First-principles data

Calculations on TaPd₁₂Ga₃ (P4/mmm, tetragonal) with r²SCAN yield a real part of the dielectric constant at a wavelength of 633 nm of -0.71 and a dielectric loss factor ε″ at 633 nm wavelength of 41.
With r²SCAN, we obtain for ZrPdIn (P-62m) a real part of the dielectric constant at a wavelength of 633 nm of 3.4 and a dielectric loss factor ε″ at 633 nm wavelength of 31.
Calculations on La₂AgAl₄Si₃ (P-4m2, tetragonal) with r²SCAN yield a real part of the dielectric constant at a wavelength of 633 nm of -6.3 and a dielectric loss factor ε″ at 633 nm wavelength of 21.
With r²SCAN, we obtain for La₂MgIn₉ (P4/mmm, tetragonal) a real part of the dielectric constant at a wavelength of 633 nm of -26 and a dielectric loss factor ε″ at 633 nm wavelength of 23.
With r²SCAN, we obtain for CaZnAl (Pnma, orthorhombic) a real part of the dielectric constant at a wavelength of 633 nm of -3.8 and a dielectric loss factor ε″ at 633 nm wavelength of 28.
Calculations on TiRh₂ (Pnma, orthorhombic) with r²SCAN yield a real part of the dielectric constant at a wavelength of 633 nm of 8.6 and a dielectric loss factor ε″ at 633 nm wavelength of 29.
With r²SCAN, we obtain for GdTc₂P₂ (I4/mmm, tetragonal) a real part of the dielectric constant at a wavelength of 633 nm of 7.1 and a dielectric loss factor ε″ at 633 nm wavelength of 14.
Calculations on MgMo2Ir3 (P4/mmm) with r²SCAN yield a real part of the dielectric constant at a wavelength of 633 nm of 0.69 and a dielectric loss factor ε″ at 633 nm wavelength of 35.